Calculated properties

hydroxylated wurtzite ZnO(0001) (5.6 bridging OH/nm²), surface Zn atom (bonded to 3 O, and to N of the adsorbate; 1.1 Å below the adsorbate-free surface's top heavy atom) beside the adsorbed product of the step O-H* + In(NMe2)3 → O-In(NMe2)2* + HNMe2, coverage 0.92 per nm² by r2SCAN ΔSCF on r2SCAN+rVV10 geometries (remark: its lab check passed, but had no case like this; the slab has an unscreened polarization field; the slab's own field lowers the top's lines by roughly 0.2 eV against the substrate's; the product may have lower forms) -> initial-state component of the Zn 2p3/2 binding energy shift with respect to the substrate line 0.18 eV